At the DFT-PBEsol level, Ga₃Al₅N₇As (P3m1, No. 156) shows an optical reflectance for 589 nm light of 13.61 %, a refractive index at 589 nm of 1.918, an optical extinction coefficient at a wavelength of 589 nm of 0.605, a refractive index at 193 nm of 2.430 and an optical extinction coefficient at a wavelength of 193 nm of 1.294.
According to DFT (r2SCAN), lead tin zinc telluride (PbSnZn₂Te₄) (P3m1, No. 156) has an optical reflectance for 589 nm light of 34.15 %, a refractive index at 589 nm of 3.676, an optical extinction coefficient at a wavelength of 589 nm of 0.683, a refractive index at 193 nm of 1.144 and an optical extinction coefficient at a wavelength of 193 nm of 1.917.
At the DFT-PBEsol level, Hf₃IrCu₂Al₃ intermetallic (P6̄2m, No. 189) (at 12 GPa) shows an optical reflectance for 589 nm light of 52.75 %, a refractive index at 589 nm of 3.174, an optical extinction coefficient at a wavelength of 589 nm of 3.074, a refractive index at 193 nm of 2.094 and an optical extinction coefficient at a wavelength of 193 nm of 2.235.
At the DFT-PBEsol level, Cu4Ag3Sn3 (P3m1) (on the lattice of Cu4In3Sn3) shows an optical reflectance for 589 nm light of 79.72 %, a refractive index at 589 nm of 1.248, an optical extinction coefficient at a wavelength of 589 nm of 4.422, a refractive index at 193 nm of 0.719 and an optical extinction coefficient at a wavelength of 193 nm of 1.612.
At the mBEEF level, epsilon1-Cu₃Ge (Pmmn, No. 59) shows an optical reflectance for 589 nm light of 52.85 %, a refractive index at 589 nm of 2.952, an optical extinction coefficient at a wavelength of 589 nm of 3.070, a refractive index at 193 nm of 1.445 and an optical extinction coefficient at a wavelength of 193 nm of 2.106.
At the DFT-PBEsol level, Fe₅CoZn₂ intermetallic (Pbam, No. 55) shows an optical reflectance for 589 nm light of 65.55 %, a refractive index at 589 nm of 2.668, an optical extinction coefficient at a wavelength of 589 nm of 4.186, a refractive index at 193 nm of 1.327 and an optical extinction coefficient at a wavelength of 193 nm of 1.712.
According to DFT-PBEsol, Zr₂Al₃ intermetallic (Fdd2, No. 43) (-1% (001) biaxial strain) has an optical reflectance for 589 nm light of 52.03 %, a refractive index at 589 nm of 3.530, an optical extinction coefficient at a wavelength of 589 nm of 2.986, a refractive index at 193 nm of 1.471 and an optical extinction coefficient at a wavelength of 193 nm of 2.798.
According to rev-vdW-DF2, silver tungsten bromide (Ag₂WBr₆) (R3̄, No. 148) has an optical reflectance for 589 nm light of 14.38 %, a refractive index at 589 nm of 2.046, an optical extinction coefficient at a wavelength of 589 nm of 0.529, a refractive index at 193 nm of 2.260 and an optical extinction coefficient at a wavelength of 193 nm of 1.270.
According to DFT (r2SCAN), NiGe₂P₃ (Cm, No. 8) (fixed NiSi₂P₃ cell) has an optical reflectance for 589 nm light of 35.38 %, a refractive index at 589 nm of 3.305, an optical extinction coefficient at a wavelength of 589 nm of 1.388, a refractive index at 193 nm of 1.674 and an optical extinction coefficient at a wavelength of 193 nm of 2.719.
At the LAK level, CrB-type NbB shows an optical reflectance for 589 nm light of 53.44 %, a refractive index at 589 nm of 3.139, an optical extinction coefficient at a wavelength of 589 nm of 3.136, a refractive index at 193 nm of 1.782 and an optical extinction coefficient at a wavelength of 193 nm of 2.423.
According to DFT (r2SCAN), VTi₂Si₃C₆ (P3m1, No. 156) (-1% strain applied along the [112̄0] axis) has an optical reflectance for 589 nm light of 35.83 %, a refractive index at 589 nm of 3.807, an optical extinction coefficient at a wavelength of 589 nm of 0.791, a refractive index at 193 nm of 1.823 and an optical extinction coefficient at a wavelength of 193 nm of 1.784.
At the DFT (r2SCAN) level, Cr (Im3̄m, No. 229) (+1% (001) biaxial strain, out-of-plane dimension fixed) shows an optical reflectance for 589 nm light of 62.65 %, a refractive index at 589 nm of 4.958 and a refractive index at 193 nm of 0.534. Experiment gives unstrained Cr (Im-3m) a refractive index of 3.215 (at 564 nm).
According to DFT (r2SCAN), Nb₅Mn₄Co intermetallic (P4/mmm, No. 123) has an optical reflectance for 589 nm light of 61.18 %, a refractive index at 589 nm of 5.217, an optical extinction coefficient at a wavelength of 589 nm of 3.886, a refractive index at 193 nm of 0.816 and an optical extinction coefficient at a wavelength of 193 nm of 2.857.
At the DFT (r2SCAN) level, gold bismuth selenide (Au₃BiSe₄) (I4̄2m, No. 121) shows an optical reflectance for 589 nm light of 43.88 %, a refractive index at 589 nm of 2.602, an optical extinction coefficient at a wavelength of 589 nm of 2.361, a refractive index at 193 nm of 1.929 and an optical extinction coefficient at a wavelength of 193 nm of 1.520.
At the M06-HF level, Ag₄InGaAl₂S₈ (Amm2, No. 38) shows an optical reflectance for 589 nm light of 9.596 %, a refractive index at 589 nm of 1.898, an optical extinction coefficient at a wavelength of 589 nm of 0.000, a refractive index at 193 nm of 2.129 and an optical extinction coefficient at a wavelength of 193 nm of 0.000.
According to DFT-PBEsol, potassium palladium oxide (K₂PdO₂) (Cmc2₁, No. 36) (remark: doubtful) has an optical reflectance for 589 nm light of 18.44 % and an optical extinction coefficient at a wavelength of 589 nm of 0.069.